Computed values

arsenic (As), free-standing 2D crystal, under an in-plane biaxial strain of -1% by DFT (LDA) => average in-plane stress (tensile positive) -0.986 N/m
Sn2BiNbO6, free-standing 2D crystal, under an in-plane biaxial strain of +3.2% by DFT (r2SCAN) => average in-plane stress (tensile positive) 3.722 N/m
SnSeTe, sheet, +3.6% biaxial strain in its plane by PW91 => average in-plane stress (tensile positive) 1.723 N/m
diindium tritelluride (In2Te3), free-standing 2D crystal, under an in-plane biaxial strain of +2% by DFT (PBEsol) => average in-plane stress (tensile positive) 1.597 N/m
In3GaTe4, free-standing 2D crystal, under an in-plane biaxial strain of +4.5% by DFT (PBE) => average in-plane stress (tensile positive) 2.036 N/m